Simulation summary

Q: What does rev-vdW-DF2 on r2SCAN+rVV10 geometries give for the reaction Y-O + NH3 → Y-NH2 + H-O of one molecule with one Y-O bond in amorphous Y2O3 (at one 2.33 Å bond picked for a low product, with the attacked Y bonded to 7 O, and the leaving O to 4 Y at angles of 103°, 132° and 139° to the bond) (remark: not checked against measurements; a learned potential made the glass; other bonds change too; the search is unsure in glasses with a metal; includes a lasting rearrangement of the glass)?
A: The insertion energy of the intact molecule from the gas phase to a site beside the bond in the empty glass is 0.34 eV.

Q: What does r2SCAN on r2SCAN+rVV10 geometries give for the reaction Ga-O + NH3 → Ga-NH2 + H-O of one molecule with one Ga-O bond in InGaZnO4 glass (at one 2 Å bond picked for a low transition state, with the attacked Ga bonded to 5 O, and the leaving O to 2 Ga and 2 In at angles of 93°, 100° and 121° to the bond) (remark: not checked against measurements; a learned potential made the glass; other bonds change too; the search is unsure in glasses with a metal)?
A: The insertion energy of the intact molecule from the gas phase to a site beside the bond in the empty glass is -0.53 eV.

Task: estimate the r2SCAN on r2SCAN+rVV10 geometries result for the reaction B-N + HBr → B-Br + H-N of one molecule with one B-N bond in amorphous sp²-BN (at one 1.44 Å bond picked as typical, with the attacked B bonded to 3 N, and the leaving N to 3 B at angles of 110° and 119° to the bond) (remark: not checked against measurements; the glass is a bond-switching model).
Answer: insertion energy of the intact molecule from the gas phase to a site beside the bond in the empty glass 0.90 eV

Task: estimate the rev-vdW-DF2 on r2SCAN+rVV10 geometries result for the reaction Si-H + CH3OH → Si-OCH3 + H2 of one molecule with one Si-H bond in a-SiC:H with 42 at.% H (modeled as Si40C44H60) (at one 1.5 Å bond picked for a low transition state and for a low product, with the attacked Si bonded to 1 H and 3 C, and the leaving H to 1 Si) (remark: not checked against measurements; the glass is a bond-switching model).
Answer: insertion energy of the intact molecule from the gas phase to a site beside the bond in the empty glass -0.12 eV